Computed values

Compound, Symmetry, Functional, Remark, Mean clamped-ion dielectric constant, Mean long-wavelength refractive index
monoclinic Ba2ZnCd3O6, #5, r²SCAN+D3(BJ)-ATM, doubtful, 4.725, 2.174